Calculated properties

Cu substituting for Ni in hcp Ni (P63/mmc) (6.25% Cu) was studied in DFT (PBEsol), where its lattice constant a equals 2.450 Å, its lattice constant c equals 4.026 Å, its mean distance from the doped site to its 12 nearest neighbours equals 2.465 Å and its change in volume per atom equals 0.516 %. NaCl-type gadolinium antimonide was studied in DFT-LDA, where its net moment equals 3.5 μB per atom. Within DFT-LDA, a lutetium-on-lanthanum substitution in Rh2LaB2C (I4/mmm) (1/5 substitution) is found to have a density of states within about 0.4 eV of the Fermi level of 0.360 states/eV per atom. Within DFT (PBEsol), AuCu3-type YSn3 (Pm-3m) is found to have a density of states within about 0.4 eV of the Fermi level of 0.502 states/eV per atom. Within revPBE, a (111) film of Ag2O (about 8 Å thick) is found to have an ionization potential of 5.2 eV. Within DFT (PBEsol), the (0 1 0) surface plane of ordered Hf0.5Ti0.5Si (Pmc21) (5.1 Å thin film) is found to have a density of states within about 0.2 eV of the Fermi level of 1.064 states/eV per atom. Within DFT (PBE), CuMgSrSb2 (P3m1) is found to have a density of states within about 0.4 eV of the Fermi level of 0.425 states/eV per atom. CsAsO2 (cesium metaarsenite) (Pbcm) was studied in MACE-MPA-0+D3(BJ) (machine-learned potential), where its volume equals 23 Å³ per atom. ordered BiOI0.5Br0.5 (Pmn21) was studied in SevenNet-0 (machine-learned potential), where its energy of formation equals -1.0 eV per atom. Within hybrid DFT (HSE06), a neutral Se-on-Pt antisite in a sheet of PtSe2 (36-atom cell) is found to have an electron affinity of 4.3 eV. Within DFT (PBE), the (010) surface of TaW (Imma) (9.1 Å film) is found to have a work function of 4.7 eV. ordered WSe0.5S1.5 (Cm) was studied in PBE+D3(BJ), where its mean electronic relative permittivity equals 12.16 and its long-wavelength refractive index (mean over directions) equals 3.487.